Computed values

With r2SCAN molecular dynamics, we obtain for the Sb primary knock-on atom (PKA) in gallium antimonide (F-43m) (E_recoil = 13.1 eV, single run, T = 0 K, N = 144 atoms, CN = 4 (Ga), PKA direction [0.75 0.4 1], 54° off the PKA→Ga bond vector, impact parameter b = 1.4 Å to Sb 4.1 Å ahead) a recoil atom kinetic energy after 859.19 fs of 0.68 eV and a recoil atom kinetic energy after 1294.19 fs of 0.07 eV.
Calculations on a recoiling In atom in InP (F-43m) (bonded to 4 P, 144-atom cell at 0 K, kicked about 3° off [111], 3° from pointing at a bonded neighbour, on a line that passes 0.1 Å from the P atom 2.5 Å ahead, one trajectory after a recoil of 11.9 eV) with r2SCAN molecular dynamics yield a recoil atom kinetic energy after 7.73 fs of 11.17 eV, a recoil atom kinetic energy after 10.33 fs of 10.46 eV, a recoil atom kinetic energy after 15.84 fs of 8.11 eV, a recoil atom kinetic energy after 22.27 fs of 5.03 eV, a recoil atom kinetic energy after 32.81 fs of 2.55 eV and a recoil atom kinetic energy after 50.43 fs of 1.59 eV.
Calculations on a recoiling Ga atom in GaN (P63mc) (wurtzite structure, bonded to 4 N, 192-atom cell at 0 K, kicked along [0.91 -0.22 -0.69 -1], 48° from pointing at a bonded neighbour, on a line that passes 0.9 Å from the N atom 4.5 Å ahead, one trajectory after a recoil of 29.7 eV) with r2SCAN molecular dynamics yield a recoil atom kinetic energy after 652.6 fs of 0.02 eV.
With r2SCAN molecular dynamics, we obtain for the S primary knock-on atom (PKA) in molybdenum disulphide (2H form, one trajectory with 15.7 eV transferred to an atom bound to 3 molybdenum atoms, supercell of 150 atoms at 0 K on the r2SCAN+rVV10 lattice, initial momentum approx. 3° off [10-10] and 65° off the direction toward a bonded neighbour, its line passing 1.4 Å from the Mo site 3.7 Å further on) a recoil atom kinetic energy after 442.45 fs of 0.05 eV.
Calculations on a recoiling P atom in GaP (F-43m) (bonded to 4 Ga, 144-atom cell at 0 K, kicked along [0.32 -0.48 1], 26° from pointing at a bonded neighbour, on a line that passes 1.0 Å from the Ga atom 2.1 Å ahead, one trajectory after a recoil of 39.1 eV) with r2SCAN molecular dynamics (remark: may be off, as a trajectory didn't conserve energy well) yield a recoil atom kinetic energy after 3.63 fs of 36.23 eV, a recoil atom kinetic energy after 5.15 fs of 32.58 eV, a recoil atom kinetic energy after 7.63 fs of 23.57 eV, a recoil atom kinetic energy after 11.66 fs of 18.46 eV, a recoil atom kinetic energy after 17.68 fs of 21.01 eV and a recoil atom kinetic energy after 25.81 fs of 17.26 eV.
With r2SCAN molecular dynamics, we obtain for the N primary knock-on atom (PKA) in disilicon dinitride oxide (sinoite, lattice axes ordered c < b < a, site with 3 bonds to Si, 200-atom cell, 0 K, primary knock-on directed roughly 3° off [001], 63° from the nearest bond direction, line passing 0.2 Å from the N atom 4.8 Å ahead, single MD trajectory, recoil energy 61.6 eV) a recoil atom kinetic energy after 2.32 fs of 57.33 eV, a recoil atom kinetic energy after 3.5 fs of 54.33 eV, a recoil atom kinetic energy after 5.12 fs of 49.75 eV, a recoil atom kinetic energy after 7.69 fs of 32.77 eV, a recoil atom kinetic energy after 11.58 fs of 10.27 eV and a recoil atom kinetic energy after 17.21 fs of 8.14 eV.
Calculations on the O primary knock-on atom (PKA) in IGZO (layered, Ga/Zn-ordered structure, axes b < a < c, bonded to 2 Ga and 2 Zn, 182-atom cell at 0 K, kicked about 3° off [-100], 58° from pointing at a bonded neighbour, on a line that passes 0.5 Å from the Ga atom 3.9 Å ahead, one trajectory after a recoil of 24.8 eV) with r2SCAN molecular dynamics (remark: may be off, as a trajectory didn't conserve energy well) yield a recoil atom kinetic energy after 314.54 fs of 0.05 eV and a recoil atom kinetic energy after 468.28 fs of 0.05 eV.
Calculations on the W primary knock-on atom (PKA) in tungsten diselenide (2H phase, Se coordination 6, 150 atoms, 0 K, r2SCAN+rVV10 a and c, Miller-Bravais recoil direction [-0.32 1 -0.68 -0.47], 16° from the nearest bond, impact parameter 0.7 Å relative to the Se atom 2.4 Å ahead, one trajectory, recoil energy 29.7 eV) with r2SCAN molecular dynamics yield a recoil atom kinetic energy after 9.15 fs of 26.20 eV, a recoil atom kinetic energy after 13.53 fs of 21.57 eV, a recoil atom kinetic energy after 18.46 fs of 14.88 eV, a recoil atom kinetic energy after 28.35 fs of 6.93 eV, a recoil atom kinetic energy after 41.4 fs of 5.44 eV and a recoil atom kinetic energy after 62.58 fs of 5.35 eV.